Computed values

compound  system  method  remark  dTS(H–Cl) of the bond formed in the reaction [Å]  dTS(Mo–H) of the bond formed in the reaction [Å]  interatomic H–H distance at the TS for a bond that breaks [Å]  dTS(Mo–Cl) of the bond cleaved in the reaction [Å]  TS imaginary frequency (lower bound) [cm^-1]  ZPE correction to ETS (reference: separated reactants) [eV]
amorphous SiO2 with 4.1 OH per nm², carrying the product of O-H* + MoOCl4 → O-MoOCl3* + HCl  reaction MoOCl3* + H2 → MoHOCl2* + HCl, cell footprint 1.45 nm²  r2SCAN+rVV10  one patch of a glass that a learned potential made; the slab has a lower form  2.05  2.06  0.79  2.45  222  0.13